Computed values

## ZnO (Pbca), (100) surface, 8.2 Å film
HSE06 results
calculated direct gap E_g,dir: 2.897 eV
lab value: bulk ZnO (P63mc): band gap = 3.3 eV (298 K)

## V₂HfMoO₈ (Cmm2), (010) surface, 10.0 Å thick film
LDA results
work function φ: 5.0 eV

## CoPd (P6̄m2), Al at the Co position (next to 9 Co and 3 Pd), 25% Al-doped
r²SCAN results
D(E) averaged from about 0.4 eV below to about 0.4 eV above E_F: 0.755 states/eV per atom
spin polarization near E_F: -55.75 %
total spin moment per cell: 6.771 μ_B
largest local spin magnetic moment μ_spin: 2.256 μ_B

## Fe₅PtPdNi₃ (Amm2), (010) surface, 5.4 Å thick film
EAM (force field) results
surface energy σ: 1.9 J/m2

## ordered PdSe₁.₇₅S₀.₂₅ (P3m1)
HSE06+D3(BJ) results
remark: doubtful: it includes the strain energy of another functional's geometry
enthalpy of formation: -0.3 eV/atom

## YPdBC, (100) film, about 9 Å thick (on the ordered crystal's own axes), with Cu for the outermost Pd
HSE06 results
D(E) averaged from about 0.2 eV below to about 0.2 eV above E_F: 0.242 states/eV per atom

## BaCF (C2/m), B at the C position, sublattice concentration 1/8
r²SCAN results
substitutional energy: 2.4 eV

## La₃Bi₇ (Cmmm), (010) surface, 13.1 Å thick film
PBEsol results
D(E) averaged from about 0.2 eV below to about 0.2 eV above E_F: 0.527 states/eV per atom

## Ru₁₁Rh₃ (P3m1), Au at the Ru position (site 5 of 11), 3.03% Au-doped
r²SCAN results
lattice parameter along the a axis: 2.706 Å
cell parameter along the c axis: 30.07 Å
mean distance between the dopant and its 12 nearest neighbours: 2.715 Å
relative change in volume per atom: 0.579 %

## NbFeIr₂ (P4/mmm), neutral Fe on the Nb site, 32 atoms per supercell, pure elements as reference
SevenNet-0 (machine-learned potential) results
defect formation enthalpy ΔH_f: 0.9 eV

## Ti₆CoCu₅ (Cmm2), (010) surface, 6.5 Å thick film
LDA results
D(E) averaged from about 0.2 eV below to about 0.2 eV above E_F: 0.873 states/eV per atom

## Cs2VF6 (Fm-3m), Sb substituting for V, 1 in 4
r²SCAN+rVV10 results
total spin moment per cell: 4 μ_B

## InAl₃P₂Sb₂ (P3m1), (112̄0) surface, 10.4 Å thick film
HSE06 results
VBM depth below vacuum: 5.3 eV

## EuI2 (Pnma), (100) surface, 12.1 Å film
r²SCAN results
magnetic moment: 2.3 μB per atom

## Ti₂WMoTe₈ (Pmm2), Ta at the Mo position, sublattice concentration 1/4
HSE06 results
remark: doubtful: it includes the strain energy of another functional's geometry
substitutional energy: -0.7 eV

## Ge₂Bi₃SbTe₈ (P1), neutral Te on the Bi site (site 1 of 3), supercell size: 28 atoms
LDA results
calculated gap between the highest occupied and lowest unoccupied levels: 0.000 eV

## Ca₂MgO₃ (P3̄m1), Ga at the Mg position, sublattice concentration 1/4
WC results
remark: doubtful: the moment doesn't fit the electron count, so bands are partly filled on this k-mesh
total spin moment per cell: 0.846 μ_B
largest local spin magnetic moment μ_spin: 0.270 μ_B

## FePt2Au, (11-20) film, about 8 Å thick, with Cu for the outermost Au
r²SCAN results
work function φ: 4.8 eV

## Rb2HfCl6 (R-3), (0001) surface, 11.6 Å film
PBEsol results
mean NN distance: 2.666 Å
distance between the top and bottom atomic planes of the slab: 8.639 Å
smallest interatomic separation: 2.430 Å

## InAl₄P₄As (R3m), (112̄0) surface, 4.0 Å thick film
PBEsol+D3(BJ) results
VBM depth below vacuum: 5.8 eV

## Nb₅Mo₅Si₆ (P1), neutral N interstitial, 32 atoms per supercell, pure elements as reference
PBEsol results
defect formation enthalpy ΔH_f: 0.6 eV

## HfPd₂Ag (P4/mmm), (110) surface, 9.6 Å thick film
r²SCAN+SOC results
work function φ: 4.4 eV

## Si (P2₁/m), (010) surface, 7.7 Å layer with hydrogen surface passivation
HLE16 results
VBM depth below vacuum: 6.4 eV

## Mg2Zn3SSe4 (R3m), Bi substituting for Mg (site 2 of 2), 1 in 8
HSEsol results
calculated largest gap near E_F: 1.697 eV
calculated gap between the highest occupied and lowest unoccupied levels: 0.000 eV
total spin moment per cell: 1 μ_B
largest local spin magnetic moment μ_spin: 0.287 μ_B

## PdSn₂ (Fm3̄m), neutral vacancy on the Pd sublattice, supercell size: 24 atoms
r²SCAN+D3(BJ) results
remark: doubtful
D(E) averaged from about 0.4 eV below to about 0.4 eV above E_F: 0.345 states/eV per atom

## AlB3N2P2 (Cm)
rSCAN results
remark: doubtful: it includes the strain energy of another functional's geometry
enthalpy of formation: -0.4 eV/atom

## RuRhNi₂Cu₈ (I4/mmm)
HSE06 results
remark: doubtful
enthalpy of formation: 0.1 eV/atom

## NaGeP (P6₃mc), (112̄0) surface, 9.0 Å thick film
HISS results
calculated VBM–CBM gap: 1.0 eV

## LaZr₂Ga₂ (I4/mmm)
PBEsol results
V/N: 23 Å3/atom

## Mg₃PtAl₃Ge₂ (P6̄2m), Sb at the Ge position, sublattice concentration 1/6
HSE06 results
substitutional energy: 0.0 eV

## AuSn2Bi (R-3m)
rMS-RPBEl results
remark: doubtful: it includes the strain energy of another functional's geometry
enthalpy of formation: -0.1 eV/atom

## Ta₆NbN₇ (Pm), W at the Ta position (site 2 of 3), sublattice concentration 1/12
r²SCAN results
lattice parameter along the a axis: 5.080 Å
b lattice parameter: 2.877 Å
cell parameter along the c axis: 10.59 Å
mean distance between the dopant and its 6 nearest neighbours: 2.202 Å
relative change in volume per atom: -0.500 %